DFT results

When tetragonal NdBi2O4Br in P4/mmm is calculated with PBE, the energy of formation is -2.0 eV per atom.

When monoclinic CdMnSSe in Cm (shear strain of +1.2% between the [010] and [001] directions) is calculated with r2SCAN, the largest spin moment on one atom is 4.303 μB.